Simulation summary

Formula	Symmetry	System	Theory	Remark	Result
gas-phase dissociation SnMe3(OPh)⁺ → SnMe2(OPh)⁺ (rearranged) + CH3	-	-	ωB97M-V//ωB97X-D3(BJ)	not checked against measurements	D(0 K) 2.19 eV
Al(CH3)2Cl adsorbed on Al-terminated γ-TiAl(110) precovered with 8.8 Cl per nm²	-	surface cell area 1.37 nm²	r2SCAN+rVV10//rev-vdW-DF2	the same calculation in rev-vdW-DF2 missed its lab check on clean surfaces; the surface itself rearranges; the layer rearranges into a lower form than its reference; an adsorbed state may be short-lived; the search may have missed a lower arrangement of the layer; may include a further rebuilding of the surface; the layer is metastable; the slab's lower magnetic state isn't used; it binds differently on the clean surface	change in E_ads with respect to the pristine surface (positive = less strongly bound) 1.10 eV
Pd2B	#58	-	r2SCAN+rVV10//rev-vdW-DF2	not checked against measurements; counts from a falsely ferromagnetic state of an element	ΔEf -0.27 eV/atom
the gas-phase reaction IrCp(chd) → IrCp + chd	-	chd: 1,3-cyclohexadiene	CCSD(T)//PBE0-D3(BJ)	not checked against measurements	ΔH_diss(298 K) of the bond 472.4 kJ/mol
an O vacancy with added NH near the interface of amorphous SiO2 on amorphous InGaZnO4	-	0.8 Å into the amorphous InGaZnO4 from interface 1	HISS	one site in one model; a lower structure may be missing; includes a wider rearrangement of the stack; not checked against measurements	BE relative to a free NH radical (positive = bound), charge state +2 initial and final 2.21 eV; NH binding energy Eb (free-radical reference, EF at the a-InGaZnO4 VBM, positive = bound) 2.21 eV; binding energy relative to an isolated NH radical (positive if bound) with the Fermi level at midgap of amorphous InGaZnO4 2.21 eV
solid Fe(tBu-amd)2	-	molecular crystal, space group Aea2, 2 formula units per primitive cell	r2SCAN-D4//rev-vdW-DF2	the same calculation in rev-vdW-DF2 missed its lab check on differences between like compounds; melting and decomposition are ignored; this method overstates metal-organics' vapor pressures, on average over tenfold; a very soft mode may overstate the entropy and pressure	log₁₀(P_sat/Pa) at 25 °C 0.0; log₁₀(P_sat/Pa) at 50 °C 1.6; log₁₀(P_sat/Pa) at 100 °C 4.0; log₁₀(P_sat/Pa) at 150 °C 5.9; T_sub at a vapor pressure of 1 Torr 333 K
amorphous SiO2 with 4.1 F per nm²	-	reaction F* + BuSH → SBu* + HF (BuSH = butanethiol), 1.45 nm² cell	ωB97M-V//r2SCAN+rVV10	not checked against measurements; one patch of a glass that a learned potential made; the slab has a lower form	energy change of reaction from isolated reactants to adsorbed products 0.30 eV; overall reaction energy, separated reactants to separated products 0.56 eV; reaction energy for desorption of the gaseous product 0.26 eV
SiMe3(NMe2) adsorbed on hydroxylated wurtzite ZnO(10-10), with 3.0 terminal OH, 3.0 bridging OH and 3.0 H2O per nm²	-	molecular adsorption, coverage 0.75 nm⁻²	r2SCAN+rVV10	-	net charge of the adsorbed species by Bader partitioning 0.05 e; adsorbate-induced shift of the vacuum level -0.34 eV
CHCHCO adsorbed on Cu(111)	-	-	rev-vdW-DF2	this method missed its lab check	formation energy relative to CH4(g), H2O(g) and H2(g) 5.22 eV
tantalum (Ta)	#229	relaxed [100] tensile loading at a fixed hydrostatic pressure of 8 GPa, with the pressurized crystal as the stress and strain reference	DFT-PBEsol	-	true stress at 1% elongation 1.77 GPa; true stress at 2.5% elongation 4.39 GPa; true stress at 5% elongation 8.21 GPa; true stress at 7.5% elongation 11.2 GPa; true stress at 10% elongation 13.8 GPa; true stress at 12.5% elongation 15.8 GPa
gas-phase reaction Al(CH3CH(CH3)O)(CH3)2 + HOSiH2OSiH2OH → Al(OSiH2OSiH2OH)(CH3CH(CH3)O)(CH3) + CH4	-	second reactant: a molecular model of a pair of neighbouring silanols; surface modeled: silica	PW6B95-D3(BJ)//ωB97X-D3(BJ)	not checked against measurements; a proton relay through the neighboring OH wasn't searched, and can be far lower	ΔH‡(298 K) relative to separated reactants on the singlet surface -57.6 kJ/mol
gaseous Mo(O)EtCl	-	name: chloro(ethyl)oxomolybdenum	ωB97M-V//ωB97X-D3(BJ)	not checked against measurements	anion vertical detachment energy (after anion rearrangement) 2.48 eV
Cu2O(100) with 5.6 bridging OH/nm² (model of native copper oxide)	-	reaction O-H* + HfCl4 → O-HfCl3* + HCl at a full inhibitor layer of acetic acid (bound by AcOH + OH* → C2H3O2* + H2O; 5.6 per nm²), less one molecule per cell,, 1.43 nm² supercell	rev-vdW-DF2//r2SCAN+rVV10	not checked against measurements	overall reaction energy, separated reactants to separated products -0.77 eV
zinc- and tantalum-codoped wurtzite GaN, with 16.7% and 8.33% of cation sites occupied, respectively	-	zero external stress, random alloy modelled by one Ga36Zn8Ta4N48 SQS	r2SCAN+rVV10	-	mean Z*⊥(Ga), perpendicular to c 2.71 e; Z*33(Ga), mean, with axis 3 along c 2.82 e; mean Z*⊥(Zn), perpendicular to c 1.91 e; Z*33(Zn), mean, with axis 3 along c 2.09 e; mean Z*⊥(Ta), perpendicular to c 3.69 e; Z*33(Ta), mean, with axis 3 along c 4.24 e
single-atom H adsorbate on the Ir(211) facet	-	-	optB88-vdW//rev-vdW-DF2	the same calculation in rev-vdW-DF2 missed its lab check	E_form (ref. H2(g)) -0.71 eV
amorphous InGaZnO4	-	In atom (bonded to 6 O; 2.94 Å from the defect) at interstitial H (charge +1; as a hydroxyl; nearest metals Ga at 2.3 Å, In at 2.6 Å, Ga at 2.6 Å, Zn at 2.7 Å and Ga at 2.9 Å)	LAK on r2SCAN geometries	such values missed their lab check, which had only other elements; a learned potential made the glass	C_Q(¹¹⁵In) -148 MHz
gaseous Se(OEt)2	-	name: diethoxoselenium	ωB97M-V//ωB97X-D3(BJ)	not checked against measurements; spin-contaminated	E(neutral) − E(anion) at the anion's equilibrium geometry 2.79 eV
reaction Ni(Cp)* → Ni* + (Cp)* on Al/Ni-terminated NiAl(110) precovered with 2.1 I per nm²	-	surface cell area 0.94 nm²	optB88-vdW//rev-vdW-DF2	the same calculation in rev-vdW-DF2 missed its lab check on clean surfaces' barriers; only an estimate, as no saddle converged	activation barrier relative to the adsorbed reactant 1.56 eV; ETS − E(separately adsorbed products) 0.46 eV; difference in gas-referenced transition-state energy between the covered and clean surfaces (covered − clean) -0.32 eV
reaction MoCp(CO)2(NO)(g) → Mo(s) + 1/2 C2H4(g) + C2H2(g) + HCN(g) + 3 CO(g)	-	-	ωB97M-V with measured sublimation enthalpies	this method missed its lab check	ΔH_298K for the reaction 2.21 eV
amorphous Si28B6P4O75 (BPSG, 3 B : 2 P : 14 Si)	-	one CH4 molecule	transition-state theory on rev-vdW-DF2 on r2SCAN+rVV10 geometries	not checked against measurements; the glass is a bond-switching model; uncertain by an order of magnitude or more; a real film may be far more permeable; in some cells counted from a lower form of the glass, or the gas only turns or shifts at the saddle	median log10 gas permeability over 5 cells (mol·m⁻¹·s⁻¹·Pa⁻¹, dilute limit, 25 °C) -40.0; median log10 gas permeability over 5 cells (mol·m⁻¹·s⁻¹·Pa⁻¹, dilute limit, 200 °C) -30.8; median log10 gas permeability over 5 cells (mol·m⁻¹·s⁻¹·Pa⁻¹, dilute limit, 400 °C) -26.0; median log10 gas permeability over 5 cells (mol·m⁻¹·s⁻¹·Pa⁻¹, dilute limit, 900 °C) -21.1
magnesium impurity at the Σ5 (210)[001] symmetric tilt boundary in fcc rhodium	-	segregant areal density 1.24 nm^-2	DFT-PBEsol	the same calculation in r2SCAN missed its lab check	E_seg at the most stable site (reference: most stable site in bulk Rh, negative = bound) -0.53 eV
bond scission of adsorbed CH2CO that gives CHCO* and H* on nickel (111)	-	-	r2SCAN+rVV10//rev-vdW-DF2	the same calculation in rev-vdW-DF2 missed its lab check	activation barrier relative to the adsorbed reactant 0.49 eV; apparent activation energy relative to the gas-phase reactant -1.16 eV
zinc-blende gallium phosphide	-	C_P, [defect] = 1×10²⁰ cm⁻³, q = -1, ignoring scattering from mobile carriers	PBEsol (partly with r2SCAN force constants) + T-matrix and Boltzmann transport	the same calculation in r2SCAN missed its lab check on dopants that give free carriers; the defect's scattering is probably a little low	phonon thermal conductivity at 200 K 109 W/m-K; phonon thermal conductivity at 400 K 51.6 W/m-K; phonon thermal conductivity at 600 K 32.5 W/m-K
cubic yttrium oxide	-	v_O-v_O complex, charge +1, spin 1/2, about C2 symmetry, nucleus: Y with 5 O at 2.21 to 2.29 Å, 4.15 Å from the atom with the most spin, mean of 2 alike	DFT-HSE06	hardly checked against measurements for such a metal; the orbital term is left out, and may be large; the isotropic part lacks core polarization	isotropic HFCC of ⁸⁹Y -18.1 MHz; axial component b of the ⁸⁹Y hyperfine tensor (where A∥ = a + 2b) -2.98 MHz
CuAu-ordered GaAlAs2	-	Zn_Al, chemically ordered alloy, elemental reservoirs (Δμi = 0 for all species)	DFT-HSE06	not checked against measurements	E_form (EF at midgap) 0.72 eV; thermodynamically stable charge state at EF = E_VBM + Eg/2 -1 e; formation energy (charge 0, Fermi level at VBM) 1.42 eV; formation energy (charge -1, Fermi level at VBM) 1.65 eV
an isolated pair of neutral Li and Ba atoms	-	lowest electronic state found, relative to the separate atoms	scalar-relativistic r2SCAN	not checked against measurements	interaction energy ΔE_int at 0.1 Å 11098.0 eV; interaction energy ΔE_int at 0.125 Å 7682.5 eV; interaction energy ΔE_int at 0.15 Å 5622.6 eV; interaction energy ΔE_int at 0.2 Å 3319.0 eV; interaction energy ΔE_int at 0.25 Å 2093.0 eV; interaction energy ΔE_int at 0.3 Å 1388.4 eV
the gas-phase dissociation CrOF⁺ → CrF⁺ + O	-	-	ωB97M-V//ωB97X-D3(BJ)	not checked against measurements; unsure, as CCSD(T) disagrees	D(0 K) 3.43 eV
ruthenium aluminide (RuAl)	#221	O_i, O incorporated from H2O with loss of H2, at its preferred site coordinated to 2 Al and 4 Ru	r2SCAN+rVV10 on rescaled r2SCAN geometries	not checked against measurements	E_sol (no ZPE) 1.40 eV; energy of solution corrected for zero-point vibrations using r2SCAN frequencies 1.19 eV
gaseous MoBr(CO)3	-	name: bromotricarbonylmolybdenum	ωB97X-D3(BJ)	-	Hirshfeld partial charge on molybdenum 0.42 e; Hirshfeld partial charge on bromine -0.23 e; min. signed Hirshfeld charge on one CO ligand -0.09 e; most positive carbonyl ligand charge (Hirshfeld) -0.05 e; Hirshfeld ρs(Mo) 0.67; Hirshfeld ρs(Br) 0.05
Al(CH3CH(CH2)CH3)Cl2 adsorbed on Al/Co-terminated CoAl(110)	-	-	r2SCAN+rVV10//rev-vdW-DF2	the same calculation in rev-vdW-DF2 missed its lab check on binding energies; some starts fell apart, so it may be short-lived; the slab's lower magnetic state isn't used	ΔG_ads (harmonic approximation, 200 °C, 10 Pa) -0.83 eV; ΔG_ads (harmonic approximation, 300 °C, 10 Pa) -0.55 eV; ΔG_ads (harmonic approximation, 400 °C, 10 Pa) -0.27 eV
gas-phase negative ion formation via e⁻ + WO2(NH2) → WO(NH2) + O⁻	-	-	B2GP-PLYP-D3(BJ)//ωB97X-D3(BJ)	not checked against measurements	thermodynamic threshold energy at 0 K 6.30 eV
rock-salt magnesium oxide	-	v_O-v_Mg complex, charge -2, atom: O with 5 Mg at 1.98 to 2.05 Å, 2.2 Å from the defect	HSE06 ΔSCF on r2SCAN geometries	such values missed their lab check	EB(O 1s) − EB(O 1s, perfect crystal) -1.43 eV